{"compound": "LaNiZn", "space_group": "Pnma", "method": "GGA-PBE", "total magnetic moment per atom [μ_B/atom]": 0.0}